| crystal | symmetry | method | electric field gradient V_zz at Pt [×10²¹ V/m²] | EFG asymmetry (Pt) |
|---|---|---|---|---|
| orthorhombic AlInPt₂ | #47 | DFT (r2SCAN) | -10.8 | 0.88 |